Computed values

reaction Ru(PhEt)(chd)* + O* → Ru(cyclo[C(CH2CH2)CHCHCHCHCH])(chd)* + OH* on Ru(10-15), PhEt: ethylbenzene, chd: 1,3-cyclohexadiene by harmonic transition-state theory on r2SCAN+rVV10//rev-vdW-DF2 (remark: the same calculation in rev-vdW-DF2 missed its lab check on barriers; a bond is so stretched that an adsorbate may be little more than its pieces; the barrier may be far too high, as the path may not begin at the reactant's lowest pose) => log10(k$_{f}$/s⁻¹) at 200 °C, per site at unit coverages -6.2, log10(k$_{f}$/s⁻¹) at 300 °C, per site at unit coverages -3.1, log10(k$_{f}$/s⁻¹) at 400 °C, per site at unit coverages -0.9, log10 k$_{b}$ (s⁻¹ per site, unit coverages) at 300 °C -0.1
reaction of MoH* with H* forming Mo* and H$_{2}$* on Mo(321) by harmonic transition-state theory on r2SCAN+rVV10//rev-vdW-DF2 (remark: the same calculation in rev-vdW-DF2 missed its lab check on barriers; probably too high; no saddle, and the path may rise further) => log10(k$_{f}$/s⁻¹) at 200 °C, per site at unit coverages 0.5, log10(k$_{f}$/s⁻¹) at 300 °C, per site at unit coverages 3.0, log10(k$_{f}$/s⁻¹) at 400 °C, per site at unit coverages 4.7, log10 k$_{b}$ (s⁻¹ per site, unit coverages) at 300 °C 12.8
the reaction BH2N(C(CH3)(NCH3))(CH3)* → Me-amd* + BH2* on Rh(111), Me-amd: N,N'-dimethylacetamidinate by harmonic transition-state theory on rev-vdW-DF2 (remark: this method missed its lab check on barriers) => lg(k$_{fwd}$/s⁻¹) at 200 °C 5.1, lg(k$_{fwd}$/s⁻¹) at 300 °C 6.6, lg(k$_{fwd}$/s⁻¹) at 400 °C 7.6, log10 k$_{b}$ (s⁻¹ per site, unit coverages) at 300 °C 8.5, log10 of the fraction of gas-phase collisions with the surface that lead to reaction at 300 °C 0.0
dissociation of adsorbed IrF$_{6}$ into adsorbed IrF$_{5}$ and F on Al-precovered Ir(111) (11.6 Al atoms per nm²), 1.03 nm² cell by harmonic transition-state theory on rev-vdW-DF2 (remark: this method missed its lab check on clean surfaces' barriers; the surface itself rearranges; an adsorbed state may be short-lived; it may split as it lands; the search may have missed a lower arrangement of the layer; no saddle was found on the path; may be too fast, as any rise to the separated fragments isn't counted; further bonds break past the saddle) => lg(k$_{fwd}$/s⁻¹) at 200 °C 13.0, lg(k$_{fwd}$/s⁻¹) at 300 °C 13.1, lg(k$_{fwd}$/s⁻¹) at 400 °C 13.1